First-principles data

Task: estimate the r2SCAN+D3(BJ) result for tungsten sulfoselenide (No. 164) (2 + 2 superlattice).
Answer: volume per atom 19.2 Å³/atom

Task: estimate the PET-OMat-S (machine-learned potential) result for CoGeNiSi (No. 25) (remark: doubtful: it relaxed to a cell whose proportions differ from the given one's by over 8%).
Answer: volume per atom 12.3 Å³/atom

Task: estimate the HSE06@PBE result for a sheet of PtS2 (two layers, parallel, S over Pt).
Answer: calculated minimum direct energy gap 2.257 eV

Q: What does HSE06@PBE give for a sheet of PbSe (two layers, parallel, Pb over Se)?
A: The calculated minimum direct energy gap is 1.253 eV.

Q: What does LDA give for a sheet of Ga2SeS (two layers, turned 180°, S over a hollow) (remark: doubtful)?
A: The E_vac − E_VBM is 5.44 eV.

Task: estimate the PBE result for CoGe2LaNi (No. 123) (2 + 2 superlattice).
Answer: E_f -0.64 eV per atom

Task: estimate the HSEsol result for a free-standing 2D crystal of lead iodide (two layers, parallel, I over Pb).
Answer: E_vac − E_VBM 6.93 eV

Q: What does HSE06@PBE give for S2SeTeZn4 (No. 115) (3 + 3 superlattice)?
A: The calculated band-gap energy is 1.74 eV.

Q: What does rev-vdW-DF2 give for a sheet of SnBiSbTe4 (two layers, turned 180°, Te over a deeper Te)?
A: The a-axis lattice constant is 4.378 angstrom, the average nearest-neighbour interatomic distance is 3.094 angstrom, the distance between the outermost atomic planes is 25.40 angstrom and the center-to-center interlayer distance is 14.17 angstrom.

Q: What does PET-OMat-S+D3(BJ) (machine-learned potential) give for Be4Br6ClI (No. 6) (1 + 1 superlattice)?
A: The Hill shear modulus is 6.34 GPa, the E_VRH is 15.82 GPa and the Voigt-Reuss-Hill Poisson ratio ν_VRH is 0.247.

Q: What does EAM (force field) give for Co2PtCu (P2/m)?
A: The bulk modulus B0 is 181 GPa.

Q: What does PET-OMat-S (machine-learned potential) give for HfSi4Ti2Zr (No. 6) (1 + 1 superlattice)?
A: The volume per atom is 16.3 Å³/atom.

Q: What does PBEsol give for HfN2Ti2Zr (No. 6) (1 + 1 superlattice) (remark: doubtful: it includes the strain energy of another functional's geometry)?
A: The E_f is -1.39 eV per atom.

Task: estimate the PBE result for Li2VSeS (Cmm2) (2 + 2 superlattice).
Answer: mean density of states in a window of roughly ±0.4 eV centred on EF 0.490 states/eV per atom, degree of spin polarisation around EF 58.36 % and maximum local spin moment 2.352 μ_B

Task: estimate the PBEsol+D3(BJ) result for Br3Cd2Cl3Cs2 (No. 166) (1 + 1 superlattice) (remark: doubtful: it includes the strain energy of another functional's geometry).
Answer: E_f -1.56 eV per atom

Q: What does PBE give for As2BaPt2Sr (No. 164) (3 + 3 superlattice) (remark: doubtful: differences from other cells or methods may come from unequal k-meshes, smearings or other settings)?
A: The mean density of states in a window of roughly ±0.4 eV centred on EF is 0.559 states/eV per atom.

Task: estimate the MS2 result for HgSe2Zn (No. 160) (remark: doubtful: it includes the strain energy of another functional's geometry).
Answer: E_f -0.39 eV per atom

Q: What does PBE give for HfZrCN (P-6m2) (2 + 2 superlattice)?
A: The E_f is -1.23 eV per atom.

Q: What does PBEsol give for Ge2O8SiSn (No. 1) (1 + 1 superlattice)?
A: The bulk modulus B0 is 14 GPa.

Q: What does PBEsol give for Ge2NiPtZr2 (No. 115) (2 + 2 superlattice)?
A: The crystal density is 9.003 g/cc, the average nearest-neighbour interatomic distance is 2.574 angstrom, the a-axis lattice constant is 4.215 angstrom, the c-axis lattice parameter is 12.07 angstrom, the average bond length from Pt to its 8 closest atoms is 2.637 angstrom and the average bond length from Ni to its 8 closest atoms is 2.549 angstrom.

Q: What does optB86b-vdW give for a free-standing 2D crystal of BiSbSeTe2 (remark: doubtful)?
A: The electron affinity is 4.49 eV.

Q: What does PBE+D3(BJ) give for a free-standing 2D crystal of platinum ditelluride (two layers, parallel, Te over Te)?
A: The a-axis lattice constant is 3.975 angstrom, the average nearest-neighbour interatomic distance is 2.690 angstrom, the distance between the outermost atomic planes is 9.395 angstrom and the center-to-center interlayer distance is 6.585 angstrom.

Q: What does LDA (VWN) give for a free-standing 2D crystal of SSeV (two layers, turned 180°, Se over Se)?
A: The mean density of states in a window of roughly ±0.2 eV centred on EF is 0.849 states/eV per atom and the maximum local spin moment is 0.000 μ_B.

Q: What does PBEsol give for As2In3Sb (No. 156)?
A: The volume per atom is 30.3 Å³/atom.